Calculated properties

| Compound | Space group | Case | Functional | Strain along the (0001) plane normal [%] |
|---|---|---|---|---|
| Ga2Y | P6/mmm, No. 191 | +2.4% equibiaxial strain in (0001) | DFT-PBEsol | -5.775 |
| GaScN2 | P3m1, No. 156 | -3% equibiaxial strain in (0001) | DFT-PBEsol | 3.295 |
| AlScN2 | P3m1, No. 156 | -4.5% equibiaxial strain in (0001) | DFT-PBEsol | 5.325 |
| Mg2CaSb2 | P-3m1, No. 164 | +0.5% equibiaxial strain in (0001) | DFT-PBEsol | -0.337 |